First-principles data

- monoclinic ZrF4 (zirconium(IV) fluoride) (P21/c, no. 14): DFT (r2SCAN) static εr 10
- trigonal lutetium silver bismuth telluride (Lu2AgBiTe2) (P-3m1, no. 164): r2SCAN+rVV10 static εr 26
- rhombohedral Mg9Se8Br2 (R-3m, no. 166): r2SCAN+rVV10 static εr 13
- monoclinic sodium thallium thorium telluride (NaTl3Th2Te6) (C2/m, no. 12): r2SCAN+rVV10 static εr 19
- Pb2GeS4 (P21/c): r2SCAN+rVV10 static εr 26
- triclinic Ti2O3(C2O4) (P-1, no. 2): r2SCAN+rVV10 static εr 23
- hexagonal SrZnOSe (P63mc, no. 186): DFT (r2SCAN) static εr 10
- Nowotny–Juza lithium zinc phosphide: hybrid DFT (HSE06) static εr 14; vs experiment: static permittivity 9.6 (zincblende)
- CaNH (R3m): DFT (r2SCAN) static εr 21
- monoclinic praseodymium scandium rhodium oxide (Pr4Sc5Rh7O24) (P21/c, no. 14): DFT (r2SCAN) static εr 22
- orthorhombic SnBrF (Aem2, no. 39): r2SCAN+rVV10 static εr 35
- rhombohedral sodium tin phosphide (NaSnP) (R3m, no. 160): DFT (r2SCAN) static εr 13